DFT results

reaction Si3H8* → SiH3SiH2SiH2* + H* on Si-terminated C54-TiSi2(111) precovered with 3.9 (Cp) per nm², 1.82 nm² cell | harmonic transition-state theory on optB88-vdW//rev-vdW-DF2 (remark: the same calculation in rev-vdW-DF2 missed its lab check on clean surfaces' barriers; it may split as it lands; the layer has a lower arrangement that the search missed; the barrier may be too high, as the path starts above the reactants' lowest state; the barrier may be too low, as DFT didn't follow the whole path) | log10 of the forward rate coefficient in s⁻¹ at 200 °C -6.7 | log10 of the forward rate coefficient in s⁻¹ at 300 °C -3.5 | log10 of the forward rate coefficient in s⁻¹ at 400 °C -1.2
m-hafnium dioxide, P_O, threefold O site, charge -1, P relaxed off the site | HSE06 (partly with r²SCAN force constants) + T-matrix (remark: not checked against measurements; the defect's scattering is probably a little low; a charged defect's resonance can depend on the cell's size; the host's anharmonic force constants fit less well than usual) | frequency of the lowest phonon-scattering resonance, sharp or broad, determined from scattering phase shifts 2.4 THz
alpha-Al2O3 (R-3c), interstitial Co, charge +2, spin 3/2, about Ci symmetry, nucleus: Al with 6 O at 1.83 to 2.01 Å, 3.69 Å from the atom with the most spin, mean of 2 alike | hybrid DFT (HSE06) (remark: the sign means little, as η is near 1) | aluminum-27 nuclear quadrupole coupling eQV_zz/h 2.55 MHz | η_EFG 0.90
monoclinic ZrO2 (P21/c), Ba on Zr's site, charge -1, spin 1/2, about C1 symmetry, nucleus: O with 2 Zr at 2.01 to 2.08 Å, 1 O at 2.05 Å and 1 Ba at 2.46 Å, 2.05 Å from the atom with the most spin | r²SCAN on HSE06 geometries (remark: this charge is never the stable one; in a test radical the isotropic part was over 25% off the all-electron value) | ¹⁷O isotropic hyperfine coupling constant -84.6 MHz | anisotropic ¹⁷O hyperfine coupling constant b (A∥ = a + 2b) -72.3 MHz
TS1 for Si–Ge bond cleavage in Si(SiH3)2(OH)-GeH3 (SiGe cluster model) by aqueous OH⁻, 3 further explicit waters, etchant at 1 mol/L, associative path; at this point: Si-O forms and H transfer | B3LYP-D4/C-PCM | Si–Ge(leaving group) distance 2.400 Å | magnitude of the imaginary vibrational frequency 655 cm-1 | Si-O distance (forming bond) 2.738 Å | angle between the forming bond and the leaving-group bond 78 degrees
amorphous gallium zinc oxide with an atomic Ga:Zn ratio of 5:1, Ga atom (bonded to 4 O; 3.92 Å from the defect) at an O vacancy with one H 3.9 Å away (charge +1; as H on metal; the missing O was bonded to 3 Ga; the metals nearest to the vacant site are Ga at 1.8 Å, Ga at 2.1 Å, Ga at 2.4 Å, Ga at 2.9 Å and Ga at 3.2 Å) | LAK on r²SCAN geometries (remark: such values missed their lab check; a learned potential made the glass) | gallium-71 quadrupolar coupling C_Q -19.8 MHz
an extra Cr atom in amorphous Si3N4, mean over cells' lowest sites | PBEsol on r²SCAN geometries (remark: not checked against measurements; a learned potential made the glass; the guest binds to a flaw of the glass in some cells) | (+2/+3) level relative to the valence band maximum 0.50 eV | (0/+2) level relative to the valence band maximum 1.20 eV
SiO2 film on Si3N4, Si atom (bonded to 4 N at 1.67 to 1.90 Å; 3.3 Å from the defect's centre; 2.4 Å into the amorphous Si3N4 from the interface) at a Si dangling bond (backed by three N) with Al in place of the Si (charge +2; 1.4 Å into the amorphous Si3N4 from the interface) in a stack | HSE06 ΔSCF (remark: atoms' shifts narrowly missed their lab check; one small model of the interface; atoms move off their sites; the frozen core made Si's shifts 12% too large in test molecules) | ΔEB(Si 2p) relative to the same atom in the defect-free system 1.40 eV
SiO2 on biaxially strained Si0.5Ge0.5(001) (in-plane lattice constant of Si), Si dangling bond (backed by two Si and one Ge, a centre of the Pb family) near the interface, 0.9 Å into the Si0.5Ge0.5 from interface 1, total charge 0, reaction: Si-H + HF → Si-F + H2 | DFT (r2SCAN) (remark: one path at one site in one model; not checked against measurements) | initial-state energy relative to the isolated neutral passivated site and gas-phase HF -0.35 eV | relative energy of the transition structure (zero: neutral passivated defect alone + gaseous HF) 1.17 eV | ΔE of reaction, isolated reactants to isolated products -0.99 eV
a single Mn adatom on Cu(100) under 1.5% of biaxial compression | DFT (PBEsol) (remark: the same calculation in r2SCAN+rVV10 missed its lab check on metal adatoms) | adsorption energy relative to the free atom (negative = bound) -3.049 eV
6-layer WSe2 stacked AbA BcB AbA BcB CaC BcB from bottom to top, sites lettered from the bottom, anions in capitals | optB86b-vdW (remark: not checked against measurements; sensitive to the choice of valence shells) | interlayer binding energy per interface 24.85 meV/Å^2
an O vacancy near the interface of SiO2 on 4H-SiC(11-20), 5.0 Å into the amorphous SiO2 from interface 1, total charge 0, reaction: Si-Si + H2 → Si-H + H-Si | DFT (r2SCAN) (remark: one path at one site in one model; not checked against measurements) | forward energy barrier 1.89 eV | energy of the transition state relative to the final state 2.98 eV | reaction energy, ΔE -1.09 eV
interstitial O near the a-HfO2/a-InGaZnO4 interface, 1.6 Å into the amorphous InGaZnO4 from interface 1, bonded to 1 In + 1 O + 1 Zn at charge 0, bonded to 1 Hf + 1 In + 1 Zn at charge -2 | TASK (remark: one site in one model; includes a wider rearrangement of the stack; not converged with the cell's size; the same calculation in HSE06 missed its lab check) | effective Hubbard correlation energy U of the defect at charge -1 -0.78 eV
zinc-blende ZnS(110) with 1 ML of H2S (one per surface Zn), one-third dissociated into SH and H, band of the S-H stretch of SH bonded to Zn (one mode per cell) at the reacting site before the step S-H* + MoO2Cl2 → S-MoO2Cl* + HCl, 1.2 nm² cell | DFT (PBEsol) (remark: not checked against measurements; rough, from few k-points) | IIR per cell (in-plane, x + y) 6.4 km/mol
alpha-beryllia, Cd_Be | DD-RSH-CAM | nearest-neighbour distance dNN of Cd (neighbour: O), charge -1 2.10 Å | off-center displacement of Cd (charge state -1) 0.07 Å | nearest-neighbour distance dNN of Cd (neighbour: O), charge -2 2.17 Å | off-center displacement of Cd (charge state -2) 0.11 Å
interstitial H in amorphous In-Sn-Zn oxide (In:Sn:Zn = 4:1:1), 150-atom sample no. 1 | HISS + transition-state theory with r²SCAN prefactors (remark: a learned potential made the glass; the activation energy is too high, to judge by measurements on In-Ga-Zn oxides) | diffusion activation energy of the defect (charge state +1, 100–400 °C) 1.26 eV | lg(D0 / cm² s⁻¹), charge state +1, Arrhenius fit over 100–400 °C -0.9